Au$_5$AgGa$_2$ (space group I4/mcm, #140), neutral missing Au atom (6-fold site), simulation box of 32 atoms | DFT-r2SCAN | density of states within about 0.4 eV of the Fermi level 0.266 states/eV per atom
Y$_3$Cu (space group P4/mmm, #123), Au substitutional on Cu, 25% Au substitution | mBEEF | density of states within about 0.4 eV of the Fermi level 1.280 states/eV per atom
Sc$_4$InN$_3$ (space group P6$_3$/mmc, #194), Ta substitutional on Sc (3-fold site), substituted fraction x = 1/24 | DFT-r2SCAN | density of states within about 0.4 eV of the Fermi level 0.248 states/eV per atom
Fe$_2$Pt$_2$PdNi$_3$ (space group C2/m, #12) | DFT-r2SCAN | density of states within about 0.4 eV of the Fermi level 0.642 states/eV per atom | spin polarisation near the Fermi level -59.06 % | largest spin moment on one atom 3.417 μB
La$_4$SnPTe$_2$ (space group P2/m, #10), neutral Sn-on-La antisite (next to 1 P, 2 Sn and 3 Te), simulation box of 32 atoms | r2SCAN+SOC | density of states within about 0.4 eV of the Fermi level 0.316 states/eV per atom
Nb$_2$GaN (space group P6$_3$/mmc, #194) | LDA (VWN) | density of states within about 0.4 eV of the Fermi level 0.484 states/eV per atom
La$_6$CuSe$_5$ (space group C2/m, #12), neutral missing Se atom (site 3 of 3), simulation box of 36 atoms | DFT-PBEsol | density of states within about 0.4 eV of the Fermi level 0.713 states/eV per atom
Mg$_{14}$YSc (space group P4/mmm, #123) | LDA (VWN)+SOC | density of states within about 0.4 eV of the Fermi level 0.531 states/eV per atom